Task: estimate the PBEsol ΔSCF on r²SCAN+rVV10 geometries result for a surface O atom (bonded to 2 H and Hf; donating an H bond to O; 0.1 Å above the adsorbate-free surface's top heavy atom) beside reacted SF4 (split into F3S (on O) and F (on Hf)) on hydroxylated monoclinic HfO$_2$($\bar{1}$11) surface (2.3 terminal OH/nm², 2.3 bridging OH/nm²) (adsorbed at a surface density of 0.76 × 10¹⁴ per cm²) (remark: its lab check passed, but had no case like this; other products may be lower).
Answer: core-level O 1s binding energy (from the vacuum level of the adsorbate-free surface, calibrated to one measured line) 538.80 eV and core-level O 1s binding-energy shift (relative to the substrate's own line) 3.45 eV

Task: estimate the RPBE result for F interstitial at the (11$\bar{2}$1) twin boundary in WC-type TaN (0.66 nm² per solute atom) (remark: not checked against measurements).
Answer: Rice-Wang change in the work of separation per solute atom (negative if embrittling) (solute at its most stable site on either fracture surface) -5.27 eV

Q: What does HSE06 (relaxed in HSE06) + transition-state theory with r²SCAN prefactors give for hydrogen interstitial (H_i) in a-In-Sn-Zn-O with In:Sn:Zn = 1:1:1 (independent structural model 3 with 150 atoms) (remark: a learned potential made the glass; the activation energy is too high, to judge by measurements on In-Ga-Zn oxides)?
A: The log10 of the defect's diffusivity in cm²/s (charge +1, at 100 °C) is -17.0, the log10 of the defect's diffusivity in cm²/s (charge +1, at 200 °C) is -14.1, the log10 of the defect's diffusivity in cm²/s (charge +1, at 300 °C) is -12.1 and the log10 of the defect's diffusivity in cm²/s (charge +1, at 400 °C) is -10.7.

Task: estimate the PBEsol ΔSCF on r²SCAN+rVV10 geometries result for an O atom (bonded to C and Ti; one of 2 alike) of intact adsorbed Ti(OiPr)4 on am-Al$_2$O$_3$ with a surface OH concentration of 7.2 per nm² (adsorbed at a surface density of 0.45 × 10¹⁴ per cm²) (remark: not checked against measurements; one small patch, and a learned potential made the glass; the surface is metastable, as it has a lower form; a bond of the surface opens).
Answer: core-level O 1s binding-energy shift (relative to O bonded to C and Ti in gaseous Ti(OiPr)4) 0.38 eV

Q: What does HSE06 on r²SCAN geometries give for an O atom (bonded to 1 Ga and 2 Zn; 3.34 Å from the defect) at an O vacancy (charge 0; the missing O was bonded to 1 Ga and 2 Zn; nearest metals Zn at 1.3 Å, Ga at 1.6 Å, Zn at 1.7 Å, Zn at 3.4 Å and Ga at 3.5 Å) in amorphous Ga-Zn oxide (Ga:Zn = 1:2) (remark: such values missed their lab check; a learned potential made the glass)?
A: The quadrupole coupling C_Q of ¹⁷O is 5.38 MHz.

Q: What does r²SCAN+rVV10 give for the band of the O-H stretch of weakly hydrogen-bonded OH bonded to Si (one mode per cell) at the reacting site after the step O-H* + O-Ru(EtCp)* → (O)2Ru* + EtCpH (earlier: Ru(EtCp)(dmpd) binds at O-H and loses dmpd as Hdmpd; dmpd = 2,4-dimethylpentadienyl) on amorphous SiO$_2$ surface model (OH coverage = 4.1 nm⁻²) (1.5 nm² surface cell) (remark: such values missed their lab check in r2SCAN+rVV10; one small patch, and a learned potential made the glass; the product may have lower forms; rough for a hydrogen-bonded group)?
A: The anharmonic wavenumber (Morse estimate) is 3601 cm-1.

Task: estimate the rev-vdW-DF2//r²SCAN+rVV10 result for the etch step (*Ge)(*GeH)2GeH + Br(g) → (*Ge)(*GeH)2Ge• + HBr(g) (Br• taking H) on Ge(110) surface with each topmost Ge atom bonded to one H atom (cell area 1.36 nm²) (remark: r2SCAN+rVV10 missed its lab check on barriers; a barrierless path may exist; a higher saddle may lie on the way; a lower path may exist; other bonds change too; semilocal DFT tends to lower or remove radicals' barriers; the etchant has already bound at the start; the saddle covers only part of the step; the saddle may be that of another motion).
Answer: reverse barrier (from the adsorbed products) 0.27 eV

Task: estimate the DFT-r2SCAN result for a Zn atom (neighbours O at 1.92, 2.12 and 2.13 Å; H at 1.72 Å; nearest metal Zn at 2.97 Å; 1.72 Å from the defect) at an O vacancy with one H 4.3 Å away (charge -1; as H on metal; the missing O was bonded to 2 In and 2 Zn; the metals nearest to the vacant site are In at 1.7 Å, Zn at 1.9 Å, Zn at 2.0 Å, Zn at 2.6 Å and Zn at 3.3 Å) in amorphous In-Ga-Zn-O (In:Ga:Zn = 1:1:2) (remark: such values missed their lab check; a learned potential made the glass; it may ionize in a larger cell; metals trap two of the electrons, and in HSE06 such forms are almost never as stable as charge +1; includes a lasting rearrangement of the glass).
Answer: quadrupole coupling C_Q of ⁶⁷Zn -23.4 MHz and field-gradient asymmetry η 0.26

Task: estimate the DFT-r2SCAN result for an O atom (bonded to 3 In and 1 Ga; 2.94 Å from the defect) at an O vacancy holding two H (charge +2; as one H on metal and a hydroxyl; the missing O was bonded to 3 In and 1 Ga; nearest metals Ga at 1.8 Å, In at 2.2 Å, In at 2.5 Å, In at 2.8 Å and In at 3.6 Å) in amorphous In-Ga-Zn-O (In:Ga:Zn = 10:1:1) (remark: not checked against measurements; a learned potential made the glass; includes a lasting rearrangement of the glass; without the cell's charged background, about 0.2 eV higher per unit of positive charge; with the core hole its sign may differ).
Answer: initial-state O 1s binding-energy shift (relative to its element's mean in the defect-free film) 0.07 eV and initial-state O 1s binding-energy shift (relative to the same atom without the defect) -0.02 eV

Q: What does G0W0@ωB97X-D3(BJ)//ωB97X-D3(BJ) give for gaseous Zn(OAc)2 (name: bis(acetato)zinc) (remark: not checked against measurements)?
A: The binding energy of occupied level 14 (counted from the highest, with levels of like energy grouped) is 18.7 eV, the binding energy of occupied level 15 (counted from the highest, with levels of like energy grouped) is 18.7 eV, the binding energy of occupied level 16 (counted from the highest, with levels of like energy grouped) is 24.4 eV, the binding energy of occupied level 17 (counted from the highest, with levels of like energy grouped) is 30.4 eV and the binding energy of occupied level 18 (counted from the highest, with levels of like energy grouped) is 33.4 eV.

Q: What does LC-ωPBE-D3(BJ)/SMD//B3LYP-D4 give for Ge-Ge bond cleavage in GeH$_2$(GeH$_3$)-GeH$_3$ (a cluster model of germanium) by OH⁻ in aqueous solution (extra explicit H2O: 6, etchant: 1 mol/L, pathway: direct, no adduct) (remark: this method missed its lab check; no saddle was found, so a constrained structure stands in for it)?
A: The Gibbs energy of the first transition state relative to the separated reactants (Ge-O forms and Ge-Ge breaks, 25 °C) is 109.0 kJ/mol.

Task: estimate the r²SCAN-D4/SMD//B3LYP-D4 result for the aqueous Ge(OH)$_3$-OGe(OH)$_3$ + OH⁻ reaction (Ge–O cleavage, GeO$_2$ cluster model) (2 additional explicit water molecules, 1 M etchant, associative mechanism) (remark: this method missed its lab check).
Answer: Gibbs energy barrier at 25 °C (largest rise from the reactants or any minimum reached first) 30.7 kJ/mol and log10 of the Eyring rate per bond in s⁻¹ (25 °C, 1 mol/L of etchant) 7.4

Task: estimate the PBEsol on HSE06 geometries result for Bi on Ti's site in anatase TiO2 [I41/amd] (charge 0, spin 1/2, about D2d symmetry, nucleus: Ti with 6 O at 1.89 to 2.04 Å, 3.85 Å from the atom with the most spin, mean of 4 alike) (remark: this charge is never the stable one).
Answer: isotropic ⁴⁷Ti hyperfine coupling a 0.77 MHz, axial ⁴⁷Ti hyperfine coupling b (A∥ = a + 2b) 0.49 MHz, quadrupole coupling eQVzz/h of ⁴⁷Ti -23.0 MHz and net spin on the atom (in its Voronoi cell) 0.021 electrons

Q: What does optB88-vdW//rev-vdW-DF2 give for H loss from SiH$_2$I$_2$* to give SiHI$_2$* and H* on the Si-terminated (110) facet of Mo$_3$Si already carrying 8.9 Cl adatoms per nm² (supercell area of 1.35 nm²) (remark: the same calculation in rev-vdW-DF2 missed its lab check on clean surfaces' barriers; the barrier may be too high, as the path starts above the reactants' lowest state; the surface itself rearranges; the layer rearranges into a higher form than its reference, and a lower one may exist)?
A: The energy of the transition state relative to the gas-phase reactant is 2.18 eV.

Task: estimate the DFT-r2SCAN result for the Mo-N pair (Mo on Ru's site and interstitial N) in Ru [P63/mmc] (96-site supercell) (remark: not checked against measurements; only an order of magnitude, with no vibrational entropy).
Answer: log10 of the equilibrium pairing constant (the pairs' concentration over the product of the lone atoms', all per host atom, in dilute solution at 100 °C) 6.5 and log10 of the equilibrium pairing constant (the pairs' concentration over the product of the lone atoms', all per host atom, in dilute solution at 400 °C) 3.9

Q: What does rev-vdW-DF2//r²SCAN+rVV10 give for the reaction La* + 3 F* + Htfac(g) → La vacancy + LaF2(tfac)(g) + HF(g) (tfac = trifluoroacetylacetonate) at a top La atom (originally bonded to 9 F) on LaF$_3$(0001) (1.33 nm² supercell) (remark: r2SCAN+rVV10 missed its lab check on which materials etch)?
A: The overall reaction energy per atom removed is 4.97 eV.